Calculated properties

[r2SCAN+rVV10] LiBaSb (lithium barium antimonide) in P63/mmc, (10-12) surface plane: ionization energy = 3.48 eV
[r²SCAN] ZnSi2PN5(0 1 0) surface in Cm: ionization energy = 5.73 eV
[r2SCAN+rVV10] SnRb2Cl2F2(0 1 0) surface in Pnma: ionization energy = 5.44 eV
[r2SCAN+rVV10] P2O3(0 1 0) surface in P21/c: ionization energy = 5.63 eV
[r²SCAN] Sn4BiPTe4(1 0 0) surface in Pnma: ionization energy = 4.26 eV
[r²SCAN] MgZn4S5 (magnesium zinc sulfide) in I-4, (1 2 0) surface plane: ionization energy = 6.40 eV
[r²SCAN] Li2LaAlSe4 in I-42m, (100) surface: ionization energy = 6.68 eV
[r²SCAN] Ca3Ag4I10 (calcium silver iodide) in C2/m, (0 0 1) surface plane: ionization energy = 6.49 eV
[r²SCAN] Bi8TiF6 in P4/nmm, (101) surface: ionization energy = 4.87 eV
[r²SCAN] pyrite-type CdSe2 in Pa-3, (100) surface: ionization energy = 5.16 eV
[r²SCAN] Cs-Sn-Bi compound CsSnBi in Imm2, (1 0 0) surface plane: ionization energy = 3.47 eV
[r2SCAN+rVV10] In4GaN5 (indium gallium nitride) in P42/mnm, (1 0 0) surface plane: ionization energy = 5.35 eV
[r2SCAN+rVV10] ZrRuTe (zirconium ruthenium telluride) in F-43m, (1 1 0) surface plane: ionization energy = 3.90 eV
[r2SCAN+rVV10] Pb3Bi2Te6 in Cmcm, (001) surface: ionization energy = 5.06 eV
[r²SCAN] CeSbNTe2(0001) surface in R-3m: ionization energy = 4.87 eV
[r²SCAN] SnGeTe2 in P21/m, (001) surface: ionization energy = 4.44 eV
[r²SCAN] Cs5SiBiAs2 in Pnma, (001) surface: ionization energy = 1.80 eV
[r²SCAN] Ca2Ta2O7 (calcium tantalum oxide) in P21, (0 0 1) surface plane: ionization energy = 6.43 eV
[r2SCAN+rVV10] Cu2Mg5Cd3I18 (copper magnesium cadmium iodide) in P321, (0001) surface plane: ionization energy = 5.94 eV
[r²SCAN] Ti2KSbO6(0001) surface in P-3: ionization energy = 5.91 eV
[r2SCAN+rVV10] Tl2SiTe4(1 0 0) surface in P21/c: ionization energy = 4.85 eV
[r²SCAN] CsMgBr3 (cesium magnesium bromide) in Pm-3m, (2 1 1) surface plane: ionization energy = 7.22 eV
[r²SCAN] AcHO in Pnma, (100) surface: ionization energy = 5.04 eV
[r2SCAN+rVV10] IrTe3 (iridium telluride) in P21/c, (1 0 0) surface plane: ionization energy = 4.93 eV